Relaxed structures from a DFT study of the reaction SiH2Cl* → SiHCl* + H* (decomposition of an adsorbed fragment; the group's H moves to a surface Ge atom that is two bonds from its site, and its Si atom bonds to a surface Ge atom that is two bonds from its site) at the two atoms of one dimer (Ge-SiH2Cl and Ge-Cl) on otherwise clean Ge(001)-2×1, strained by −3.0% in its plane

They can include metastable forms and reference structures, such as a clean host or a free molecule. Learned potentials proposed many of the starting structures, and made any amorphous part.

A slab (Cl2Ge112H34Si), relaxed in r2SCAN+rVV10 with the first 64 atoms held:
149
Lattice="15.5209 0 0 0 15.5209 0 0 0 25" pbc="T T F"
H 1.94 0.792 6
H 5.82 0.792 6
H 9.701 0.792 6
H 13.581 0.792 6
H 1.94 3.088 6
H 5.82 3.088 6
H 9.701 3.088 6
H 13.581 3.088 6
H 1.94 4.672 6
H 5.82 4.672 6
H 9.701 4.672 6
H 13.581 4.672 6
H 1.94 6.968 6
H 5.82 6.968 6
H 9.701 6.968 6
H 13.581 6.968 6
H 1.94 8.552 6
H 5.82 8.552 6
H 9.701 8.552 6
H 13.581 8.552 6
H 1.94 10.849 6
H 5.82 10.849 6
H 9.701 10.849 6
H 13.581 10.849 6
H 1.94 12.433 6
H 5.82 12.433 6
H 9.701 12.433 6
H 13.581 12.433 6
H 1.94 14.729 6
H 5.82 14.729 6
H 9.701 14.729 6
H 13.581 14.729 6
Ge 1.94 1.94 7.026
Ge 5.82 1.94 7.026
Ge 9.701 1.94 7.026
Ge 13.581 1.94 7.026
Ge 1.94 5.82 7.026
Ge 5.82 5.82 7.026
Ge 9.701 5.82 7.026
Ge 13.581 5.82 7.026
Ge 1.94 9.701 7.026
Ge 5.82 9.701 7.026
Ge 9.701 9.701 7.026
Ge 13.581 9.701 7.026
Ge 1.94 13.581 7.026
Ge 5.82 13.581 7.026
Ge 9.701 13.581 7.026
Ge 13.581 13.581 7.026
Ge 0 1.94 8.47
Ge 3.88 1.94 8.47
Ge 7.76 1.94 8.47
Ge 11.641 1.94 8.47
Ge 0 5.82 8.47
Ge 3.88 5.82 8.47
Ge 7.76 5.82 8.47
Ge 11.641 5.82 8.47
Ge 0 9.701 8.47
Ge 3.88 9.701 8.47
Ge 7.76 9.701 8.47
Ge 11.641 9.701 8.47
Ge 0 13.581 8.47
Ge 3.88 13.581 8.47
Ge 7.76 13.581 8.47
Ge 11.641 13.581 8.47
Ge 3.907 0.003 9.923
Ge 7.713 0.003 9.927
Ge 11.63 0.007 9.922
Ge 15.458 0 9.921
Ge 3.925 3.874 9.906
Ge 7.739 3.877 9.89
Ge 11.713 3.868 9.895
Ge 15.514 3.88 9.906
Ge 3.897 7.765 9.905
Ge 7.727 7.764 9.911
Ge 11.681 7.772 9.889
Ge 15.473 7.76 9.921
Ge 3.937 11.639 9.926
Ge 7.744 11.641 9.909
Ge 11.667 11.632 9.933
Ge 15.496 11.64 9.915
Ge 9.728 3.839 11.213
Ge 9.723 7.81 11.244
Ge 9.671 0.022 11.327
Ge 1.962 3.884 11.281
Ge 1.928 7.758 11.282
Ge 1.954 11.642 11.277
Ge 9.689 11.625 11.313
Ge 1.918 15.517 11.275
Ge 13.532 0.002 11.435
Ge 5.837 3.857 11.408
Ge 13.617 3.873 11.424
Ge 5.803 7.781 11.415
Ge 13.555 7.763 11.437
Ge 13.591 11.63 11.442
Ge 5.81 0.009 11.467
Ge 5.858 11.645 11.453
Ge 9.826 5.812 12.517
Ge 1.918 1.939 12.695
Ge 9.628 1.986 12.742
Ge 1.965 5.821 12.715
Ge 1.925 9.701 12.7
Ge 9.672 9.679 12.746
Ge 1.935 13.58 12.708
Ge 9.674 13.582 12.709
Ge 13.54 1.94 12.947
Ge 5.805 5.816 12.863
Ge 13.591 5.807 12.932
Ge 13.547 13.577 12.94
Ge 5.838 1.964 12.978
Ge 5.829 9.695 12.958
Ge 13.543 9.693 12.966
Ge 5.849 13.587 12.969
Ge 7.943 5.807 13.954
Ge 11.538 5.651 14.217
Ge 0.049 1.798 14.305
Ge 3.788 2.073 14.298
Ge 11.515 2.161 14.299
Ge 3.847 5.671 14.324
Ge 0.081 5.952 14.307
Ge 0.058 9.549 14.313
Ge 3.797 9.834 14.3
Ge 11.51 9.825 14.32
Ge 3.813 13.432 14.313
Ge 11.533 13.41 14.313
Ge 0.051 13.712 14.302
Ge 7.878 13.653 14.336
Ge 7.833 1.981 14.42
Ge 7.836 9.678 14.364
Ge 10.565 0.016 15.117
Ge 0.985 3.87 15.131
Ge 2.906 7.75 15.128
Ge 0.971 11.633 15.128
Ge 2.886 15.512 15.127
Ge 10.881 7.7 15.466
Ge 8.594 4.094 15.623
Ge 8.412 7.57 15.62
Ge 8.572 11.665 15.657
Ge 8.259 0.025 15.998
Ge 3.351 3.865 15.991
Ge 0.538 7.747 15.995
Ge 3.337 11.632 15.987
Ge 0.519 15.512 15.981
Ge 11.1 3.957 16.069
Ge 11.082 11.626 16.078
H 6.071 5.808 16.809
Si 7.547 5.782 17.032
H 7.786 11.662 16.985
Cl 11.755 7.62 17.47
Cl 7.858 5.829 19.067

A slab (Cl2Ge112H36Si), relaxed in r2SCAN+rVV10 with the first 64 atoms held:
151
Lattice="15.5209 0 0 0 15.5209 0 0 0 25" pbc="T T F"
H 1.94 0.792 6
H 5.82 0.792 6
H 9.701 0.792 6
H 13.581 0.792 6
H 1.94 3.088 6
H 5.82 3.088 6
H 9.701 3.088 6
H 13.581 3.088 6
H 1.94 4.672 6
H 5.82 4.672 6
H 9.701 4.672 6
H 13.581 4.672 6
H 1.94 6.968 6
H 5.82 6.968 6
H 9.701 6.968 6
H 13.581 6.968 6
H 1.94 8.552 6
H 5.82 8.552 6
H 9.701 8.552 6
H 13.581 8.552 6
H 1.94 10.849 6
H 5.82 10.849 6
H 9.701 10.849 6
H 13.581 10.849 6
H 1.94 12.433 6
H 5.82 12.433 6
H 9.701 12.433 6
H 13.581 12.433 6
H 1.94 14.729 6
H 5.82 14.729 6
H 9.701 14.729 6
H 13.581 14.729 6
Ge 1.94 1.94 7.026
Ge 5.82 1.94 7.026
Ge 9.701 1.94 7.026
Ge 13.581 1.94 7.026
Ge 1.94 5.82 7.026
Ge 5.82 5.82 7.026
Ge 9.701 5.82 7.026
Ge 13.581 5.82 7.026
Ge 1.94 9.701 7.026
Ge 5.82 9.701 7.026
Ge 9.701 9.701 7.026
Ge 13.581 9.701 7.026
Ge 1.94 13.581 7.026
Ge 5.82 13.581 7.026
Ge 9.701 13.581 7.026
Ge 13.581 13.581 7.026
Ge 0 1.94 8.47
Ge 3.88 1.94 8.47
Ge 7.76 1.94 8.47
Ge 11.641 1.94 8.47
Ge 0 5.82 8.47
Ge 3.88 5.82 8.47
Ge 7.76 5.82 8.47
Ge 11.641 5.82 8.47
Ge 0 9.701 8.47
Ge 3.88 9.701 8.47
Ge 7.76 9.701 8.47
Ge 11.641 9.701 8.47
Ge 0 13.581 8.47
Ge 3.88 13.581 8.47
Ge 7.76 13.581 8.47
Ge 11.641 13.581 8.47
Ge 3.907 0.003 9.918
Ge 7.709 0.002 9.923
Ge 11.634 0.007 9.918
Ge 15.464 0.001 9.914
Ge 3.928 3.872 9.904
Ge 7.742 3.876 9.9
Ge 11.709 3.867 9.895
Ge 15.515 3.879 9.906
Ge 3.896 7.767 9.9
Ge 7.72 7.763 9.907
Ge 11.683 7.774 9.889
Ge 15.482 7.762 9.911
Ge 3.933 11.639 9.922
Ge 7.737 11.64 9.912
Ge 11.661 11.633 9.928
Ge 15.493 11.641 9.912
Ge 9.735 3.839 11.233
Ge 9.714 7.803 11.237
Ge 1.92 0 11.274
Ge 9.668 0.021 11.317
Ge 1.964 3.885 11.28
Ge 1.931 7.761 11.28
Ge 1.95 11.645 11.277
Ge 9.686 11.619 11.315
Ge 13.543 0.004 11.429
Ge 5.835 3.854 11.414
Ge 13.613 3.873 11.423
Ge 5.795 7.777 11.411
Ge 13.571 7.769 11.423
Ge 13.584 11.636 11.436
Ge 5.804 0.007 11.463
Ge 5.847 11.643 11.453
Ge 9.828 5.82 12.531
Ge 1.923 1.941 12.697
Ge 9.618 1.969 12.75
Ge 1.978 5.824 12.711
Ge 1.922 9.704 12.7
Ge 9.644 9.669 12.744
Ge 1.932 13.585 12.704
Ge 9.652 13.584 12.701
Ge 5.804 5.818 12.837
Ge 13.577 1.941 12.921
Ge 13.644 5.818 12.887
Ge 5.808 9.689 12.938
Ge 13.577 9.699 12.928
Ge 5.825 13.584 12.945
Ge 13.583 13.584 12.912
Ge 5.831 1.951 12.963
Ge 7.933 5.813 13.949
Ge 11.597 5.793 14.18
Ge 0.059 1.794 14.315
Ge 11.541 1.99 14.283
Ge 3.793 2.07 14.299
Ge 3.861 5.675 14.318
Ge 0.1 5.952 14.306
Ge 0.06 9.546 14.319
Ge 11.53 9.716 14.265
Ge 3.792 9.834 14.3
Ge 3.805 13.436 14.312
Ge 11.55 13.548 14.266
Ge 0.06 13.712 14.312
Ge 7.845 13.681 14.32
Ge 7.814 1.901 14.427
Ge 7.799 9.649 14.367
Ge 0.99 3.87 15.127
Ge 2.916 7.745 15.124
Ge 0.967 11.629 15.128
Ge 2.89 15.513 15.13
Ge 10.543 0.006 15.207
Ge 10.897 7.709 15.466
Ge 10.889 3.946 15.556
Ge 8.406 4.049 15.557
Ge 8.411 7.565 15.574
Ge 10.885 11.632 15.591
Ge 8.402 11.669 15.582
Ge 3.361 3.867 15.978
Ge 0.543 7.744 15.991
Ge 3.336 11.632 15.979
Ge 0.52 15.512 15.984
Ge 8.184 15.512 16.009
H 6.118 5.821 16.903
H 11.515 3.968 16.956
Si 7.604 5.801 17.04
H 7.88 11.687 17.026
H 11.504 11.653 16.993
Cl 11.76 7.641 17.479
Cl 8.036 5.8 19.053

A slab (Cl2Ge112H34Si), relaxed in r2SCAN+rVV10 with the first 64 atoms held:
149
Lattice="15.5209 0 0 0 15.5209 0 0 0 25" pbc="T T F"
H 1.94 0.792 6
H 5.82 0.792 6
H 9.701 0.792 6
H 13.581 0.792 6
H 1.94 3.088 6
H 5.82 3.088 6
H 9.701 3.088 6
H 13.581 3.088 6
H 1.94 4.672 6
H 5.82 4.672 6
H 9.701 4.672 6
H 13.581 4.672 6
H 1.94 6.968 6
H 5.82 6.968 6
H 9.701 6.968 6
H 13.581 6.968 6
H 1.94 8.552 6
H 5.82 8.552 6
H 9.701 8.552 6
H 13.581 8.552 6
H 1.94 10.849 6
H 5.82 10.849 6
H 9.701 10.849 6
H 13.581 10.849 6
H 1.94 12.433 6
H 5.82 12.433 6
H 9.701 12.433 6
H 13.581 12.433 6
H 1.94 14.729 6
H 5.82 14.729 6
H 9.701 14.729 6
H 13.581 14.729 6
Ge 1.94 1.94 7.026
Ge 5.82 1.94 7.026
Ge 9.701 1.94 7.026
Ge 13.581 1.94 7.026
Ge 1.94 5.82 7.026
Ge 5.82 5.82 7.026
Ge 9.701 5.82 7.026
Ge 13.581 5.82 7.026
Ge 1.94 9.701 7.026
Ge 5.82 9.701 7.026
Ge 9.701 9.701 7.026
Ge 13.581 9.701 7.026
Ge 1.94 13.581 7.026
Ge 5.82 13.581 7.026
Ge 9.701 13.581 7.026
Ge 13.581 13.581 7.026
Ge 0 1.94 8.47
Ge 3.88 1.94 8.47
Ge 7.76 1.94 8.47
Ge 11.641 1.94 8.47
Ge 0 5.82 8.47
Ge 3.88 5.82 8.47
Ge 7.76 5.82 8.47
Ge 11.641 5.82 8.47
Ge 0 9.701 8.47
Ge 3.88 9.701 8.47
Ge 7.76 9.701 8.47
Ge 11.641 9.701 8.47
Ge 0 13.581 8.47
Ge 3.88 13.581 8.47
Ge 7.76 13.581 8.47
Ge 11.641 13.581 8.47
Ge 3.906 0.003 9.916
Ge 7.711 0.002 9.925
Ge 11.632 0.007 9.921
Ge 15.465 0.001 9.913
Ge 3.929 3.871 9.905
Ge 7.742 3.875 9.902
Ge 11.71 3.866 9.896
Ge 15.516 3.879 9.905
Ge 3.893 7.768 9.897
Ge 7.719 7.764 9.908
Ge 11.681 7.774 9.89
Ge 15.482 7.762 9.91
Ge 3.934 11.639 9.922
Ge 7.736 11.641 9.914
Ge 11.662 11.634 9.929
Ge 15.494 11.641 9.911
Ge 9.736 3.834 11.237
Ge 9.715 7.806 11.243
Ge 1.92 0 11.272
Ge 9.67 0.023 11.326
Ge 1.964 3.885 11.28
Ge 1.93 7.761 11.279
Ge 1.95 11.644 11.276
Ge 9.687 11.62 11.318
Ge 13.544 0.002 11.426
Ge 5.834 3.854 11.416
Ge 13.615 3.873 11.421
Ge 5.79 7.779 11.406
Ge 13.571 7.768 11.422
Ge 13.586 11.635 11.435
Ge 5.802 0.008 11.459
Ge 5.846 11.643 11.455
Ge 9.823 5.815 12.533
Ge 1.921 1.94 12.696
Ge 1.977 5.824 12.71
Ge 1.921 9.703 12.7
Ge 1.931 13.585 12.702
Ge 9.643 13.579 12.713
Ge 9.607 1.977 12.768
Ge 5.798 5.822 12.834
Ge 9.636 9.678 12.754
Ge 13.58 1.94 12.917
Ge 13.643 5.816 12.885
Ge 5.804 9.686 12.937
Ge 13.578 9.698 12.926
Ge 5.82 13.587 12.945
Ge 13.584 13.582 12.909
Ge 5.827 1.949 12.964
Ge 7.924 5.822 13.948
Ge 11.604 5.778 14.184
Ge 0.058 1.792 14.314
Ge 11.555 1.999 14.289
Ge 3.79 2.072 14.3
Ge 3.858 5.678 14.317
Ge 0.098 5.95 14.303
Ge 0.058 9.542 14.319
Ge 11.539 9.722 14.272
Ge 3.79 9.834 14.3
Ge 3.801 13.439 14.311
Ge 11.561 13.527 14.273
Ge 0.06 13.71 14.308
Ge 7.832 13.692 14.326
Ge 7.798 1.892 14.44
Ge 7.788 9.642 14.375
Ge 0.987 3.868 15.126
Ge 2.913 7.747 15.126
Ge 0.964 11.627 15.126
Ge 2.886 15.515 15.129
Ge 10.561 0.001 15.183
Ge 10.902 7.704 15.456
Ge 10.884 3.942 15.587
Ge 8.377 4.052 15.557
Ge 8.416 7.563 15.58
Ge 10.884 11.628 15.629
Ge 8.378 11.671 15.582
Ge 3.358 3.87 15.977
Ge 0.539 7.741 15.992
Ge 3.333 11.634 15.977
Ge 0.516 15.51 15.983
Ge 8.205 15.51 16.017
H 6.106 5.847 16.922
Si 7.593 5.806 17.046
H 7.84 11.689 17.021
Cl 11.769 7.633 17.467
Cl 8.045 5.8 19.054
